First-principles data

Dicarbonyl(cyclopentadienyl)(ethyl)ruthenium adsorbed on a full inhibitor layer of butanethiol (bound by BuSH → C4H9S* + ½ H2; 5.6 per nm²), less one molecule per cell, on TiN(100) (clean surface) (1.78 nm² cell, gas at 10 Pa) was studied in transition-state theory on r²SCAN+rVV10 (remark: not checked against measurements; its electronic state is in doubt; the reference layer relaxed to a lower form; with estimated vibrations), where its log10(equilibrium coverage) of the molecularly adsorbed species at 250 °C, as a fraction of sites and with reactions neglected equals -10.1.

Tetrakis(dimethylamido)hafnium adsorbed on a full inhibitor layer of pentanenitrile (bound by BuCN → C5H8N* + ½ H2; 2.7 per nm²) on bare W(110) (1.48 nm² cell, gas at 10 Pa) was studied in transition-state theory on r²SCAN+rVV10 (remark: not checked against measurements; with estimated vibrations), where its log10(equilibrium coverage) of the molecularly adsorbed species at 250 °C, as a fraction of sites and with reactions neglected equals -7.3.

RuO4 adsorbed on a full inhibitor layer of butyltrihydroxysilane (bound by Si(nBu)(OH)3 → SiC4H11O3* + ½ H2; 5.4 per nm²), less one molecule per cell, on clean Cu(111) (1.48 nm² cell, gas at 10 Pa) was studied in transition-state theory on r²SCAN+rVV10 (remark: not checked against measurements; it binds more strongly between the inhibitors; the reference layer relaxed to a lower form; with estimated vibrations), where its log10(equilibrium coverage) of the molecularly adsorbed species at 250 °C, as a fraction of sites and with reactions neglected equals -3.4.

Within transition-state theory on r²SCAN+rVV10, tricarbonyl(2,3-dimethylbutadiene)ruthenium adsorbed on hydroxylated m-HfO2(-111) (2.3 terminal OH/nm², 2.3 bridging OH/nm²) (1.31 nm² cell, gas at 10 Pa) (remark: not checked against measurements) is found to have a log10(equilibrium coverage) of the molecularly adsorbed species at 250 °C, as a fraction of sites and with reactions neglected of -4.9.

Within transition-state theory on optB88-vdW//r²SCAN+rVV10, H2 adsorbed on a full inhibitor layer of CF3COOH (bound by CF3COOH + OH* → C2O2F3* + H2O; 3.4 per nm²) on OH-terminated amorphous SiO2 (4.1 OH nm⁻²) (1.45 nm² cell, gas at 10 Pa) (remark: r2SCAN+rVV10 missed its lab check on layers' densities and losses; one patch of a glass that a learned potential made; the slab has a lower form) is found to have a log10(equilibrium coverage) of the molecularly adsorbed species at 250 °C, as a fraction of sites and with reactions neglected of -6.7.

Tetrakis(dimethylamido)hafnium adsorbed on a full inhibitor layer of 1,3-diisopropylimidazol-2-ylidene (bound by IiPr → C9H15N2* + ½ H2; 1.9 per nm²) on clean Ru(0001) (1.57 nm² cell, gas at 10 Pa) was studied in transition-state theory on optB88-vdW//r²SCAN+rVV10 (remark: not checked against measurements; with estimated vibrations), where its log10(equilibrium coverage) of the molecularly adsorbed species at 250 °C, as a fraction of sites and with reactions neglected equals -7.0.